1. Ta3CrN4 (space group C2/m), at 10 GPa: DFT-PBEsol (remark: doubtful) maximum atom-resolved spin moment 1.112 μB
2. Pb4AlRuTa2O12 (space group I4/mmm): optB86b-vdW maximum atom-resolved spin moment 0.746 μB